Computed values

Task: estimate the r2SCAN meta-GGA result for Ca₂GaSeBr₅ [P3m1].
Answer: electronic permittivity by r2SCAN 3.72

Task: estimate the HSE06 hybrid DFT result for chalcopyrite copper aluminum telluride.
Answer: volume 27.7 Å³ per atom

Task: estimate the DFT (PBEsol) result for MgPdSn [P6₃mc].
Answer: density 7.21 g/cm³ and states at Fermi level 0.36 per eV per atom

Q: What does r2SCAN meta-GGA give for HT-TiPtGe [Pnma]?
A: The net moment is 0.00 μB per atom.

Q: What does r2SCAN meta-GGA give for Pd₂ZnH₂ [I4/mmm]?
A: The energy of formation is -0.14 eV per atom.

Q: What does r2SCAN meta-GGA give for SrAl₂Se₄ [Cccm]?
A: The calculated Kane energy of the transition across the least direct gap is 0.06 eV.

Task: estimate the r2SCAN meta-GGA result for In2W2O7 [P-1].
Answer: energy of formation -1.91 eV per atom

Q: What does r2SCAN meta-GGA give for LiAs₂PO₇ [P2₁]?
A: The net moment is 0.00 μB per atom.

Task: estimate the r2SCAN+D4 result for CuTaBr₃Cl₃ [R3].
Answer: density 4.40 g/cm³ and energy above competing phases 26 meV/atom

Q: What does r2SCAN meta-GGA give for α-tin monoselenide [Pnma]?
A: The mean electron mass is 0.28 electron masses.

Q: What does r2SCAN meta-GGA give for Ba₄AlSi₃ [C2/m]?
A: The calculated band gap is 0.00 eV.

Q: What does Boltzmann equation in PET-MAD, on a structure that the potential relaxed and DFT didn't give for SrPtRh₂O₆ [C2/m] (temperature: 300)?
A: The share of the lattice thermal conductivity that is tunnelling between modes at 300 K by the Boltzmann equation in a learned potential is 1 %, the share of the heat-carrying phonons' scattering that is by four-phonon collisions at 300 K by the Boltzmann equation in a learned potential is 5 % and the free path beyond which half of the heat is carried at 300 K by the Boltzmann equation in a learned potential is 33.4 nm.